formula, space group, theory, density of states within about 0.2 eV of the Fermi level [states/eV per atom]
orthorhombic W₃Nb₅, "Cmm2, orthorhombic", DFT (LDA), 0.900